rev-vdW-DF2 gives TiF4 adsorbed on Si-terminated C54-TiSi2(111) precovered with 8.8 Si per nm² (1.36 nm² cell) a q_ads (Bader) of -0.12 e, a change in surface work function after adsorption of 0.34 eV and a maximum harmonic vibrational wavenumber of the adsorbate of 752 cm⁻¹. r2SCAN+rVV10 gives Cl adatom on clean ZrN(100) (coverage of 0.73 nm⁻²) (remark: the program warned about an electronic state) an adsorbate net charge from Bader analysis of -0.77 e, a Φ(with adsorbate) − Φ(without adsorbate) of 0.70 eV and an absolute value of the Hirshfeld magnetic moment on the adsorbate of 0.00 μB. r2SCAN+rVV10 predicts that Hf(MeCp)2Me(OMe) adsorbed on hydroxylated α-Al2O3(0001), with 15.3 bridging OH per nm² (coverage 0.73 × 10¹⁴ cm⁻², molecular state) has an adsorbate net charge from Bader analysis of 0.00 e and a vacuum level shift ΔE_vac due to adsorption of 0.11 eV. rev-vdW-DF2 gives SiF3 on Ni-terminated delta-Ni2Si(100) (axes b < a < c) a q_ads (Bader) of -0.14 e, a work function change upon adsorption at one adsorbate per 1.05 nm² of 0.78 eV and a maximum harmonic vibrational wavenumber of the adsorbate of 871 cm⁻¹. rev-vdW-DF2 predicts that CH3CH2I(ads) on CH3-precovered Ru(0001) with a CH3 areal density of 5.9 × 10^14 cm⁻² (lateral cell area: 1.02 nm²) has a q_ads (Bader) of 0.03 e, a change in surface work function after adsorption of -0.19 eV and a maximum harmonic vibrational wavenumber of the adsorbate of 3058 cm⁻¹. r2SCAN+rVV10 gives amorphous InGaZnO4 bearing 6.9 OH per nm², with adsorbed XeF2 (coverage 0.86 × 10¹⁴ cm⁻², molecular state) (remark: one small patch, and a learned potential made the glass; the surface is metastable, as it has a lower form; at best metastable, as a reacted form is lower in r2SCAN+rVV10) an adsorbate net charge from Bader analysis of -0.02 e and a vacuum level shift ΔE_vac due to adsorption of 0.01 eV. rev-vdW-DF2 predicts that the CCHCHC(CH)CHC adsorbate on Rh(111) has a q_ads (Bader) of -0.83 e, a work function change upon adsorption at one adsorbate per 1.01 nm² of -0.82 eV and a maximum harmonic vibrational wavenumber of the adsorbate of 3055 cm⁻¹. rev-vdW-DF2 gives HI adsorbed on Cl-precovered Mo(110) with 8.9 Cl atoms per nm² (lateral cell area: 1.12 nm²) a q_ads (Bader) of 0.00 e, a change in surface work function after adsorption of 0.09 eV and a maximum harmonic vibrational wavenumber of the adsorbate of 2161 cm⁻¹. r2SCAN+rVV10 predicts that amorphous HfO2 bearing 6.7 OH per nm², with adsorbed CO (coverage 0.84 × 10¹⁴ cm⁻², molecular state) (remark: one small patch, and a learned potential made the glass) has an adsorbate net charge from Bader analysis of -0.02 e and a vacuum level shift ΔE_vac due to adsorption of -0.08 eV. r2SCAN+rVV10 gives ZrCl4 adsorbed on bare rutile SnO2(110) (coverage 0.78 per nm², intact) (remark: partly dissociated, with a bond stretched by over 18%; at best metastable, as a reacted form is lower in r2SCAN+rVV10) an adsorbate net charge from Bader analysis of 0.09 e and a vacuum level shift ΔE_vac due to adsorption of 0.56 eV. r2SCAN+rVV10 predicts that EtCOOH adsorbed on amorphous SiO2 with 4.1 F per nm² (coverage 0.69 × 10¹⁴ cm⁻², molecular state) (remark: one small patch, and a learned potential made the glass; the surface is metastable, as it has a lower form) has an adsorbate net charge from Bader analysis of 0.00 e and a vacuum level shift ΔE_vac due to adsorption of -0.16 eV. rev-vdW-DF2 predicts that Al(CH3CH(CH2)CH3)(MeCp) adsorbed on Al/Sc-terminated Al3Sc(111) (remark: some starts fell apart, so it may be short-lived) has a q_ads (Bader) of -0.39 e, a work function change upon adsorption at one adsorbate per 2.03 nm² of -0.36 eV and a maximum harmonic vibrational wavenumber of the adsorbate of 3116 cm⁻¹. rev-vdW-DF2 gives CH2NC on the Al/Rh-terminated (110) surface of RhAl a q_ads (Bader) of -0.53 e, a work function change upon adsorption at one adsorbate per 1.01 nm² of -0.27 eV and a maximum harmonic vibrational wavenumber of the adsorbate of 3017 cm⁻¹. r2SCAN+rVV10 gives NH3 adsorbed on GaAs(100)-(2×2), ending in As-S pairs (coverage 0.78 × 10¹⁴ cm⁻², molecular state) an adsorbate net charge from Bader analysis of 0.13 e and a vacuum level shift ΔE_vac due to adsorption of -0.44 eV. rev-vdW-DF2 gives CoCp adsorbed on Si-terminated CoSi2(111) precovered with 16.1 Si per nm² (lateral cell area: 1.12 nm²) a q_ads (Bader) of -0.06 e, a change in surface work function after adsorption of -1.03 eV and a maximum harmonic vibrational wavenumber of the adsorbate of 3144 cm⁻¹. r2SCAN+rVV10 gives GaCl3 on a Si(100)-(2×1) slab whose dimers each hold one OH and one H, with all OH on the same side of the row (coverage 0.85 × 10¹⁴ cm⁻², molecular state) (remark: some Bader basins are ill defined) an adsorbate net charge from Bader analysis of -0.09 e.